Formula & Space group & Case & Functional & Remark & Result \\
\hline
α-quartz silicon(IV) oxide & P3221 & P dopant on a Si site (P_Si), net spin 0 μB at charge +1 and 1 μB at charge 0 & r²SCAN + one-dimensional multiphonon theory with HSE06 coupling & one charge is never the lowest (negative U); from an extrapolated curve; other routes probably dominate; such values missed their lab check badly, and real capture can be far faster & σn (direct multiphonon, 300 K, q = +1) 7.6e-20 cm² \\
the aqueous cleavage of the Si-Si bond of SiH2F-SiH3 (a cluster model of silicon) by water & - & 3 further explicit waters, in pure water, associative path & DLPNO-CCSD(T)/CBS//B3LYP-D4 plus ωB97M-V/SMD solvation & this method missed its lab check; the vibrations don't confirm a saddle & effective activation Gibbs energy at 25 °C (maximum rise above the lowest preceding minimum, reactants included) 107.2 kJ mol⁻¹; per-bond log10 TST rate (rate in s⁻¹) in water alone at T = 25 °C -6.0 \\